First-principles data

Q: What does LAK give for AlCdC2Ni6 [P4/mmm] (1 + 1 superlattice) (remark: doubtful: it includes the strain energy of another functional's geometry)?
A: The formation energy from the elements is 0.0 eV per atom.

Q: What does DFT (PBE) give for CoNiSi<sub>4</sub> [No. 166] (remark: doubtful: it includes the strain energy of another functional's geometry)?
A: The formation energy from the elements is -0.4 eV per atom.

Q: What does DFT (PBE) give for Y<sub>3</sub>SiGeF [No. 115] (2/2 SL)?
A: The formation energy from the elements is -1.3 eV per atom.

Task: estimate the rSCAN result for NiC [Cmcm] (remark: doubtful: it includes the strain energy of another functional's geometry).
Answer: formation energy from the elements 0.6 eV per atom

Q: What does PET-MAD-S 1.6 (machine-learned potential) give for Ba<sub>2</sub>Cd<sub>2</sub>BiAsF<sub>2</sub> [No. 11] (2/2 SL)?
A: The formation energy from the elements is -2.0 eV per atom.

Q: What does DFT (PBE) give for IrNiPtCu<sub>3</sub> [No. 156] (1/1 SL)?
A: The formation energy from the elements is 0.0 eV per atom.

Q: What does MACE-MPA-0+D3(BJ) (machine-learned potential) give for WMoSe2S2 [P-6m2] (2 + 2 superlattice)?
A: The formation energy from the elements is -0.8 eV per atom.

Q: What does PET-MAD-S 1.6 (machine-learned potential) give for InNb<sub>3</sub> [No. 223]?
A: The formation energy from the elements is -0.1 eV per atom.

Task: estimate the SCAN result for TiCoPtAl [No. 47] (remark: doubtful: it includes the strain energy of another functional's geometry).
Answer: formation energy from the elements -0.8 eV per atom

Task: estimate the DFT (PBE) result for Nb2Mo3W3 [R-3m] (1 + 1 superlattice) (remark: doubtful: it includes the strain energy of another functional's geometry).
Answer: formation energy from the elements -0.1 eV per atom

Q: What does PET-OMAD-S (machine-learned potential) give for IrPd [No. 47] (3/3 SL)?
A: The formation energy from the elements is 0.0 eV per atom.

Q: What does SCAN give for ordered Hf<sub>0.5</sub>Ti<sub>0.5</sub>C [No. 187] (remark: doubtful: it includes the strain energy of another functional's geometry)?
A: The formation energy from the elements is -0.9 eV per atom.

As measured, MgSiO3 (enstatite, Pbca) has a formation enthalpy of -1550 kJ/mol (298 K).
Q: What does revPBE give for MgSiO3 [C2/m]?
A: The formation energy from the elements is -2.4 eV per atom.

Q: What does PET-MAD-S 1.6+D3(BJ) (machine-learned potential) give for Ge2TeS3 [C2]?
A: The formation energy from the elements is -0.4 eV per atom.

Task: estimate the DFT (PBE) result for TaGeSi [No. 43].
Answer: formation energy from the elements -0.3 eV per atom

Q: What does PET-OMat-S (machine-learned potential) give for AlInMnNi [No. 123] (2/2 SL)?
A: The formation energy from the elements is -0.2 eV per atom.

Q: What does vdW-DF-cx give for PdBrCl [No. 166] (4/4 SL)?
A: The formation energy from the elements is -0.5 eV per atom.

Q: What does DFT (PBEsol) give for GaAlBiSb [No. 156] (4/4 SL)?
A: The formation energy from the elements is 0.0 eV per atom.

Task: estimate the DFT-LDA result for a two-dimensional (2D) nanosheet of molybdenum ditelluride (MoTe<sub>2</sub>).
Answer: formation energy from the elements -0.3 eV per atom

Q: What does PET-OMAD-S (machine-learned potential) give for B<sub>4</sub>AsPSb<sub>2</sub> [No. 160] (1/1 SL)?
A: The formation energy from the elements is 0.2 eV per atom.

Q: What does DFT (PBEsol) give for Si<sub>3</sub>GeSn<sub>2</sub> [No. 8]?
A: The formation energy from the elements is 0.1 eV per atom.

Q: What does DFT-LDA give for a sheet of GaS (remark: doubtful: it includes the strain energy of another functional's geometry)?
A: The formation energy from the elements is -0.7 eV per atom.

Task: estimate the PBE+D3 result for Sr6SnGeO2 [Pmma] (2 + 2 superlattice).
Answer: formation energy from the elements -1.5 eV per atom

Q: What does DFT (PBE) give for Fe<sub>2</sub>CoNi [No. 123]?
A: The formation energy from the elements is 0.0 eV per atom.